Simulation summary

Crystal; Symmetry; Method; Result
Zn₆Cu₅Rh; Cmmm; DFT-r2SCAN; "field gradient Vzz (Rh) -2.16 ×10²¹ V/m²; field gradient's asymmetry (Rh) 0.70"
UI₃Cl; C2/m; r2SCAN+rVV10; "field gradient Vzz (Cl) 2.63 ×10²¹ V/m²; field gradient's asymmetry (Cl) 0.08; quadrupole coupling size (Cl) 5.19 MHz; highest NQR line (Cl) 2.60 MHz"
Ga₂CuRh₄Sc; P4/mmm; DFT-r2SCAN; "field gradient Vzz (Sc) -0.13 ×10²¹ V/m²; field gradient's asymmetry (Sc) 0.00; quadrupole coupling size (Sc) 0.668 MHz; highest NQR line (Sc) 0.143 MHz; field gradient Vzz (Rh) -2.63 ×10²¹ V/m²; field gradient's asymmetry (Rh) 0.18"
RhNiTeO₆; P4₂nm; r2SCAN+U; "field gradient Vzz (Te) 3.39 ×10²¹ V/m²; field gradient's asymmetry (Te) 0.26"
Na3Mg2NpO6; C2/m; r2SCAN+U; "field gradient Vzz (Mg) 0.52 ×10²¹ V/m²; field gradient's asymmetry (Mg) 0.51; quadrupole coupling size (Mg) 2.51 MHz; highest NQR line (Mg) 0.719 MHz"
Ru₅Hf₂B₄; Pbam; DFT-r2SCAN; "field gradient Vzz (Hf) 15.2 ×10²¹ V/m²; field gradient's asymmetry (Hf) 0.21; quadrupole coupling size (Hf) 1238 MHz; highest NQR line (Hf) 264 MHz"
Bi₂GdO₄F; P4/mmm; DFT-r2SCAN; "field gradient Vzz (Gd) -10.1 ×10²¹ V/m²; field gradient's asymmetry (Gd) 0.00; quadrupole coupling size (Gd) 310 MHz; highest NQR line (Gd) 155 MHz; field gradient Vzz (Bi) -30.7 ×10²¹ V/m²; field gradient's asymmetry (Bi) 0.00"
Rh₃Zr₂Si; R3̄m; DFT-r2SCAN; "field gradient Vzz (Si) -2.38 ×10²¹ V/m²; field gradient's asymmetry (Si) 0.00"
Sc6As2SeS3; C2/m; DFT-r2SCAN; "field gradient Vzz (As) 0.52 ×10²¹ V/m²; field gradient's asymmetry (As) 0.49; quadrupole coupling size (As) 3.91 MHz; highest NQR line (As) 2.03 MHz; field gradient Vzz (Se) 1.81 ×10²¹ V/m²; field gradient's asymmetry (Se) 0.04"
ZnVMg₁₄; Amm2; DFT-r2SCAN; "field gradient Vzz (V) -0.63 ×10²¹ V/m²; field gradient's asymmetry (V) 0.86; quadrupole coupling size (V) 0.795 MHz; highest NQR line (V) 0.157 MHz; field gradient Vzz (Zn) -3.12 ×10²¹ V/m²; field gradient's asymmetry (Zn) 0.23"
NiSm₂BaO₅; Immm; r2SCAN+U; "field gradient Vzz (Ba) -10.0 ×10²¹ V/m²; field gradient's asymmetry (Ba) 0.95; quadrupole coupling size (Ba) 57.1 MHz; highest NQR line (Ba) 32.6 MHz; field gradient Vzz (Ni) -12.5 ×10²¹ V/m²; field gradient's asymmetry (Ni) 0.05"
Nb₂Ta₂BaO₆; P4/mmm; DFT-r2SCAN; "field gradient Vzz (Ba) 0.36 ×10²¹ V/m²; field gradient's asymmetry (Ba) 0.00; quadrupole coupling size (Ba) 2.07 MHz; highest NQR line (Ba) 1.04 MHz; field gradient Vzz (Ta) -22.6 ×10²¹ V/m²; field gradient's asymmetry (Ta) 0.00"
Ga₂Ir₂Ca; I4/mmm; DFT-r2SCAN; "field gradient Vzz (Ca) -3.42 ×10²¹ V/m²; field gradient's asymmetry (Ca) 0.00; quadrupole coupling size (Ca) 3.37 MHz; highest NQR line (Ca) 0.723 MHz; field gradient Vzz (Ga) 2.01 ×10²¹ V/m²; field gradient's asymmetry (Ga) 0.00"
RuLiO₄; Cmcm; DFT-r2SCAN; "field gradient Vzz (Li) -0.04 ×10²¹ V/m²; field gradient Vzz (Ru) -1.15 ×10²¹ V/m²; field gradient's asymmetry (Ru) 1; quadrupole coupling size (Ru) 12.8 MHz; highest NQR line (Ru) 3.39 MHz"
Be; P6₃/mmc; DFT-r2SCAN; field gradient Vzz (Be) -0.03 ×10²¹ V/m²
YCe₃Cs₄S₈; R3̄m; r2SCAN+rVV10; "field gradient Vzz (Y) 2.27 ×10²¹ V/m²; field gradient's asymmetry (Y) 0.00"
Hf₃Cu₃S₈; R3̄m; DFT-r2SCAN; "field gradient Vzz (Hf) 8.27 ×10²¹ V/m²; field gradient's asymmetry (Hf) 0.04; quadrupole coupling size (Hf) 674 MHz; highest NQR line (Hf) 144 MHz"
Zn₂La₂Ca; P4/mbm; DFT-r2SCAN; "field gradient Vzz (Ca) 2.28 ×10²¹ V/m²; field gradient's asymmetry (Ca) 0.00; quadrupole coupling size (Ca) 2.25 MHz; highest NQR line (Ca) 0.481 MHz; field gradient Vzz (La) -6.21 ×10²¹ V/m²; field gradient's asymmetry (La) 0.84"
Y2ZrNbN4; P2/m; DFT-r2SCAN; "field gradient Vzz (Zr) -0.85 ×10²¹ V/m²; field gradient's asymmetry (Zr) 0.37; quadrupole coupling size (Zr) 3.61 MHz; highest NQR line (Zr) 1.05 MHz; field gradient Vzz (Nb) -1.80 ×10²¹ V/m²; field gradient's asymmetry (Nb) 0.87"
MnNa₃As₂; Ibam; DFT-r2SCAN; "field gradient Vzz (Mn) -1.41 ×10²¹ V/m²; field gradient's asymmetry (Mn) 0.46; quadrupole coupling size (Mn) 11.2 MHz; highest NQR line (Mn) 3.24 MHz; field gradient Vzz (As) -5.15 ×10²¹ V/m²; field gradient's asymmetry (As) 0.43"
In₄Mg₂Y₃; C2/m; DFT-r2SCAN; "field gradient Vzz (Mg) 1.48 ×10²¹ V/m²; field gradient's asymmetry (Mg) 0.10; quadrupole coupling size (Mg) 7.10 MHz; highest NQR line (Mg) 2.13 MHz"
C₁₆H₁₃BF₂O₃; P1̄; r2SCAN+rVV10; "field gradient Vzz (B) 0.32 ×10²¹ V/m²; field gradient's asymmetry (B) 0.44; quadrupole coupling size (B) 0.316 MHz; highest NQR line (B) 0.163 MHz"
AlBaLiP₂; C2/m; DFT-r2SCAN; "field gradient Vzz (Li) 0.037 ×10²¹ V/m²; field gradient's asymmetry (Li) 0.25; quadrupole coupling size (Li) 0.036 MHz; highest NQR line (Li) 0.018 MHz; field gradient Vzz (Ba) -6.94 ×10²¹ V/m²; field gradient's asymmetry (Ba) 0.77"
UCa₃N₄; P2/c; DFT-r2SCAN; "field gradient Vzz (U) -22.3 ×10²¹ V/m²; field gradient's asymmetry (U) 0.84"